| formula | space group | case | method | remark | result |
|---|---|---|---|---|---|
| amorphous 1:1:2 indium-gallium-zinc oxide | - | O atom (bonded to 2 In and 2 Zn at 1.94 to 2.07 Å), sample 4, generated by quenching, no defect introduced | r2SCAN with semicore states | such values missed their lab check; a learned potential made the glass | C_Q (e²qQ/h) of ¹⁷O -1.48 MHz |
| amorphous Al2O3 with 7.2 OH per nm², carrying the product of Mo(C6H6)2 → Mo(C6H6)* + C6H6 | - | reaction Mo(C6H6)* + H2 → Mo(H2)* + C6H6 (with the co-reactant's H-H bond parted), 1.11 nm² cell, gas at 10 Pa | transition-state theory on optB88-vdW//r2SCAN+rVV10 | not checked against measurements; an upper limit; its electronic state is in doubt; one patch of a glass that a learned potential made; the adsorbed product is no minimum; the precursor's own reaction is doubtful; the slab has a lower form | E_a for desorption of the gaseous product (Arrhenius, 250 °C) 0.69 eV; decadic logarithm of the rate constant for release of the gaseous product from the surface in s⁻¹ at 250 °C 8.7 |
| reaction Ru(chd)(CO)3* → Ru(CO)3* + chd* on Ru(0001) | - | chd: 1,3-cyclohexadiene | r2SCAN+rVV10//rev-vdW-DF2 | the same calculation in rev-vdW-DF2 missed its lab check; only an estimate, as no saddle converged | intrinsic activation energy of the surface step, from the adsorbed reactant 1.54 eV; apparent activation energy relative to the gas-phase reactant -2.85 eV |
| dissociative electron capture by gaseous PCl4 to give PCl3⁻ and atomic chlorine | - | - | B2GP-PLYP-D3(BJ)//ωB97X-D3(BJ) | not checked against measurements | thermodynamic threshold energy at 0 K -0.41 eV |
| low-density amorphous structure of InGaZnO4 at 5.53 grams per cubic centimetre | - | O atom (bonded to 2 Ga and 1 Zn at 1.83 to 1.97 Å), sample 4, generated by quenching, no defect introduced | r2SCAN with semicore states | such values missed their lab check; a learned potential made the glass | C_Q (e²qQ/h) of ¹⁷O -5.05 MHz |
| a Si dangling bond (backed by two Si and one O) near the interface of HfO2/SiO2 on Si(001) | - | 0.6 Å into the Si from interface 1, the upper (001) face of Si against SiO2, total charge 0, reaction: Si• + H2 → Si-H + H | r2SCAN+rVV10 | one path at one site in one model; the released atom ends up bonded, not free; the same calculation in HSE06 missed its lab check | E_TS − E_IS 1.17 eV; E_TS − E_FS 0.69 eV; energy of the final state relative to the initial state 0.49 eV |
| bare beta-Si3N4(0001) | - | reaction Hf(NEtMe)4 → Hf(NEtMe)3* + NEtMe* (dissociative adsorption), slab model with a 1.50 nm² lateral cell | rev-vdW-DF2//r2SCAN+rVV10 | not checked against measurements; other bonds change too | energy of the product relative to the separated reactants -5.39 eV |
| AlN (wurtzite), Ca content 16.7% and Hf content 16.7% of cation sites | - | (0001) film, biaxial strain ε = +3%, one quasi-random cation arrangement in an Al32Ca8Hf8N48 cell | PBEsol | the same calculation in r2SCAN+rVV10 missed its lab check | ε∞ (E ⊥ c) 5.48; high-frequency dielectric constant parallel to the c axis 5.77 |
| aqueous species In(C2H4NO2)2(H2O)2⁺ | - | octahedral, singlet, ligand bound by 2 amine N and 2 carboxyl O; ligand, in any protonation state: glycinate | B3LYP-D4/C-PCM with no outer waters | - | bond length r(O-H) at the H bearing the most positive charge 0.973 Å; ZPE 498.4 kJ/mol; coordination number of the In center 6 |
| o-hafnium dioxide | Pca21 | C(O)–V(O) center, q = -1, S = 1/2, 3-fold and 4-fold coordinated O sites with mean Hf–O distances of 2.10 and 2.18 Å, approximate C1 symmetry | DD-PBE0 on HSE06 geometries | this charge is never the stable one; the electron may be partly the host's own | total carbon spin population 0.07 electrons; total hafnium spin population 0.63 electrons; total oxygen spin population 0.30 electrons |
| Al(CH3)I_ads → Al(CH3)_ads + I_ads on aluminum-terminated Al3Ti(110) | - | - | rev-vdW-DF2 | - | d(Al–I) at the transition state for the bond being cleaved 3.19 Å; imaginary frequency of the transition state (magnitude, rigid slab) 24 1/cm; q_Bader(ads) at the TS -0.60 e; change in forward activation energy on including zero-point energy 0.00 eV |
| CCHCHCHCC adsorbed on Ir(111) | - | - | optB88-vdW//rev-vdW-DF2 | the same calculation in rev-vdW-DF2 missed its lab check | ΔE_f [CH4(g)/H2(g) reference] 6.34 eV |
| •N=Si2 center near the interface of Si3N4 on Si(001) | - | distance from interface 1 into the amorphous Si3N4: 3.1 Å | r2SCAN | one site in one model; shallow levels aren't counted | thermodynamically stable charge state across the entire band gap of Si -1 e |
| amorphous 4:2:3 indium-gallium-zinc oxide | - | In atom (bonded to 6 O at 2.09 to 2.29 Å), sample 5, generated by quenching, no defect introduced | r2SCAN with semicore states | such values missed their lab check, which had only other elements; a learned potential made the glass; the sign means little, as η is near 1 | QCC C_Q for In-115 197 MHz |
| LaRh2B2C | I4/mmm | geometry optimized at the r²SCAN level | PBEsol + Boltzmann transport with a constant mean free path | not checked against measurements | transverse orbital magnetoresistance Δρ/ρ at Bλ = 100 T nm (averaged over three axes) 1.0 %; transverse orbital magnetoresistance Δρ/ρ at Bλ = 1000 T nm (averaged over three axes) 27 %; ordinary (orbital) longitudinal magnetoresistance averaged over three axes at a field–mean-free-path product of 100 T nm 0.24 %; ordinary (orbital) longitudinal magnetoresistance averaged over three axes at a field–mean-free-path product of 1000 T nm 7.2 % |
| amorphous In-Ga-Zn oxide (In:Ga:Zn = 2:1:1) | - | O atom (bonded to 1 In, 1 Ga and 1 Zn; 2.44 Å from the defect) at interstitial H (charge +1; as a hydroxyl; nearest metals Zn at 2.3 Å, In at 2.6 Å, In at 2.7 Å, In at 2.9 Å and In at 2.9 Å) | r2SCAN | not checked against measurements; a learned potential made the glass; without the cell's charged background, about 0.2 eV higher per unit of positive charge; with the core hole its sign may differ | O 1s XPS binding energy shift (initial-state approximation) referenced to the mean of all O sites in the defect-free film -0.09 eV; initial-state chemical shift of the O 1s XPS binding energy from the same atom's defect-free value 0.13 eV |
| Ti(cyclo[CCHCHCHCHCH]) adsorbed on Si-terminated TiSi(210) (axes b < c < a) | - | - | rev-vdW-DF2 | this method missed its lab check | formation energy relative to Ti(s), CH4(g) and H2(g) 5.27 eV |
| O at the asymmetric Σ75 52.2° GB with planes (3 -4 0)/(2 -11 10) in face-centred cubic Cu | - | lowest-energy solute arrangement identified, 4.17 per nm² | r2SCAN + Landauer transport | this method missed its lab check on pure metals' clean boundaries; the solute changed the boundary's structure | Δγ_GB (specific resistance change from the clean GB) 0.484 fΩ m²; Sharvin-corrected specific resistance 0.680 fΩ m²; average reflection probability R 44.3 %; G/A (Landauer) 0.6511 ×10¹⁵ S/m² |
| bare Mo(110) | - | reaction Mo(C6H6)2 → C12H11Mo* + H* (by C-H scission) at a full inhibitor layer of aniline (bound by aniline → C6H6N* + ½ H2; 2.6 per nm²), 1.54 nm² cell, gas at 10 Pa | transition-state theory on r2SCAN+rVV10 | not checked against measurements; an unconfirmed saddle; the inhibitors move aside, over an unknown barrier; with estimated vibrations | Arrhenius activation energy of the surface reaction starting from the adsorbed state at 250 °C 1.79 eV; log10 of the pre-exponential factor for the reaction from the adsorbed state in s⁻¹ at 250 °C 11.8; base-10 logarithm of the unimolecular rate constant from the adsorbed state in s⁻¹ at 250 °C -5.5; log10 of the rate constant of the reverse reaction in s⁻¹ at 250 °C 10.2 |
| one W atom on free-standing monolayer 1T-PtS2 with two S vacancies, one in each face and as close as they can be | - | at the transition state for passing through | r2SCAN+rVV10 | - | distance from the sheet's mid-plane 0.32 Å; net atomic charge of W from Bader analysis 1.55 e; Hirshfeld atomic spin moment, W 0.00 μ_B; net spin magnetization 0 μ_B; closest W–Pt distance 2.33 Å; closest W–S distance 2.37 Å |
| gas-phase reaction IrO2 → IrO + O | - | - | a collision-limit estimate on ωB97M-V//PBE0-D3(BJ) with Lindemann falloff | not checked against measurements; spin-orbit coupling is treated only roughly | log10(k_max / s⁻¹) at 300 °C in 100 Pa N2, with k_max an upper bound on the rate constant -37.7 |
| gaseous InCl2(NSi2H6) | - | name: dichloro(disilylamido)indium | binary-encounter-Bethe (BEB) theory on Hartree-Fock orbitals with an ωB97M-V threshold | not checked against measurements | Maxwellian-averaged ionization rate coefficient at an electron temperature of 2 eV 3.2e-16 m³/s; Maxwellian-averaged ionization rate coefficient at an electron temperature of 3 eV 3.1e-15 m³/s; Maxwellian-averaged ionization rate coefficient at an electron temperature of 5 eV 2.3e-14 m³/s; Maxwellian-averaged ionization rate coefficient at an electron temperature of 10 eV 1.3e-13 m³/s |
| coherently strained Fe on Pd(111) | - | - | PBEsol | the same calculation in r2SCAN+rVV10 missed its lab check on wetting | incremental formation energy per atom of layer 1 vs. unstrained bulk metal (negative values indicate wetting) 0.44 eV; energy per unit area to cover the bare substrate with one monolayer taken from the bulk metal 1.08 J m-2; cohesive energy per atom of the first monolayer on the substrate, including film–substrate bonding, vs. free atoms (positive = bound) 5.22 eV; burial energy per atom of the first monolayer, below the substrate's top layer -0.74 eV |
| interstitial H near the interface of amorphous HfO2 on amorphous SiO2 | - | 5.5 Å into the amorphous HfO2 from interface 2, bonded to 1 O at charge +2, bonded to 3 Hf at charge -1 | HSE06 | one site in one model; this method missed its lab check; includes rebonding | configuration coordinate displacement ΔQ for the +1/-1 transition 15.1 amu^½ Å |
| NaCl-type AlN with 12.5% Be and 12.5% Si substitution on the cation sublattice | - | σ = 0, single SQS configuration, Al36Be6Si6N48 | r2SCAN+rVV10 | the same calculation in HSE06 missed its lab check | theoretical VBM–CBM gap (counting any defect levels) 4.52 eV |
| gaseous CdH2 | - | name: cadmium dihydride | binary-encounter-Bethe (BEB) theory on Hartree-Fock orbitals with an ωB97M-V threshold | not checked against measurements | electron-impact total ionization cross section (TICS) at 12 eV 0.267 Å²; electron-impact total ionization cross section (TICS) at 15 eV 1.08 Å²; electron-impact total ionization cross section (TICS) at 20 eV 2.11 Å²; electron-impact total ionization cross section (TICS) at 30 eV 3.67 Å²; electron-impact total ionization cross section (TICS) at 50 eV 4.86 Å²; electron-impact total ionization cross section (TICS) at 70 eV 5.10 Å² |
| the reaction SiH* → H* + Si* on Si-terminated HfSi(210) (axes b < c < a) | - | - | RPBE//rev-vdW-DF2 | - | intrinsic activation energy of the surface step, from the adsorbed reactant 0.35 eV |
| SiCl2* dissociation to SiCl* + Cl* at the (111) surface of nickel | - | - | optB88-vdW//rev-vdW-DF2 | not checked against measurements | reaction energy with each species adsorbed separately -0.53 eV |
| Ru(EtCp)2 adsorbed on bare θ-TaN(0001), ending in Ta | - | coverage 1.12 per nm², reacted: split into RuC14H17 (on Ta) and H (on Ta), 1 Ru-C, 1 C-C and 1 C-H bonds opened and 1 Ru-C bond formed | rev-vdW-DF2 | the same calculation in r2SCAN+rVV10 missed its lab check; the surface is metastable, as it has a lower form; other products may be lower | ΔE_ads, reactive, from the gas phase (exothermic < 0) -4.61 eV |
| an O vacancy near the interface of amorphous HfO2 on amorphous InGa3Zn2O8 | - | 6.3 Å into the amorphous InGa3Zn2O8 from interface 1, at a site bonded to 2 Ga + 1 In | HSE06 | one site in one model; a metastable level; this method missed its lab check | (+1/0) charge transition level above the a-InGa3Zn2O8 VBM 1.34 eV; (+1/0) charge transition level below the CBM of amorphous InGa3Zn2O8 1.52 eV; (+1/0) charge transition level above the a-HfO2 VBM 0.96 eV; (+1/0) charge transition level below the CBM of amorphous HfO2 4.59 eV |
| Re2SbO6 | C2/c | r2SCAN-relaxed structure, b < c < a | PBEsol | - | v_F (Fermi-surface average) 3.65 ×10⁵ m/s |
| Al vacancy at the C15-Al2Ca(311) surface with Ca termination | - | unreconstructed surface, lowest-energy termination | RPBE | the same calculation in r2SCAN missed its lab check on pure metals' adatoms; a lower path may exist; this ideal face wouldn't be stable in equilibrium | diffusion barrier E_m perpendicular to [0-11] 1.54 eV; total activation energy of diffusion (E_form + E_mig), direction perpendicular to [0-11], stoichiometric crystal at 300 °C 1.75 eV |